DFT results

With PBE, we obtain for arsenic replacing selenium (AsSe) in rhombohedral LaNaOSe (space group R3m) (1 in 13) a total magnetic moment per cell of 1 μ_B and a largest local magnetic moment (spin contribution) of 0.360 μ_B.

Calculations on Cl substituting for O (next to 1 V) in TiV2MoO10 (space group P4mm) (5% Cl) with PBE (remark: doubtful: the moment doesn't fit the electron count, so bands are partly filled on this k-mesh) yield a total magnetic moment per cell of 0.606 μ_B and a largest local magnetic moment (spin contribution) of 0.071 μ_B.

Calculations on Cu substituting for Mn in MnS (space group R-3m) (1 in 14) with PBEsol yield a total magnetic moment per cell of 4 μ_B and a largest local magnetic moment (spin contribution) of 3.916 μ_B.

With PBE+D3, we obtain for a neutral phosphorus interstitial (P_i) in monoclinic Al3PAs2 (space group Cm) (36-atom cell) a total magnetic moment per cell of 1 μ_B and a largest local magnetic moment (spin contribution) of 0.135 μ_B.

With r2SCAN, we obtain for C substituting for N in Li4NH (space group I41/a) (1 in 10) a total magnetic moment per cell of 1 μ_B and a largest local magnetic moment (spin contribution) of 0.484 μ_B.

With PBEsol+U, we obtain for N substituting for O (site 6 of 8) in Hf2ZrTiO8 (space group Pmm2) (12.5% N) a total magnetic moment per cell of 1 μ_B and a largest local magnetic moment (spin contribution) of 0.599 μ_B.

With PBEsol, we obtain for a neutral beryllium vacancy (VBe) (site 2 of 2) in tetragonal ZnBe3O4 (space group I-42m) (under +0.5% of biaxial strain in the (001) plane, 40-atom cell) a total magnetic moment per cell of 2 μ_B and a largest local magnetic moment (spin contribution) of 0.216 μ_B.

Calculations on N substituting for O (site 2 of 3) in thortveitite-type In2Ge2O7 (space group C2/m) (4.76% N) with PBE yield a total magnetic moment per cell of 1 μ_B.